crystal & space group & method & calculated electronic band gap [eV] \\
\hline
Mg4V2O9 & P-3c1 & GW (G₀W₀@r2SCAN) & 3.91 \\
tin monoarsenide (SnAs) & R$\bar{3}$m, rhombohedral & HSE06 & 0.35 \\
SrLiP & P6$_{3}$/mmc, hexagonal & DD-RSH-CAM with spin-orbit coupling & 2.25 \\
TiCu$_{2}$Se$_{3}$ & C222, orthorhombic & HSE06 & 1.50 \\